First-principles data

substrate-free Hf0.5Zr0.5O2 film 6 cation layers thick, cut parallel to the (-111) plane of the monoclinic P21/c crystal, Ga-doped on Hf sites, 2 Ga and 1 O vacancy per 44 Å² cell, Hf and Zr alternating by plane, bare, dopants in the second cation layer
functional: one-shot HSE06 on r2SCAN+rVV10 orbitals and geometries
remark: not checked against measurements; includes a move of the O vacancy to the surface
ΔE_sol per Ga, β-Ga2O3 → m-HfO2: 1.013 eV per Ga